Calculations on the O-B pair (O_C–B_Si) in 4H-SiC with HSE06 hybrid DFT (remark: shallow levels aren't counted) yield a maximum stable charge of 1 e and a most negative stable charge state of 0 e.